With HSE, we obtain for the point defect V_Si in orthorhombic SiAs2 (space group Pbam) (Wyckoff site 4h, x = 0.19, y = 0.76, z = 0.5) a transition level above valence band (0/-1) of 0.46 eV, a transition level below conduction band (0/-1) of 1.04 eV, a transition level above valence band (-1/-2) of 1.02 eV and a transition level below conduction band (-1/-2) of 0.48 eV.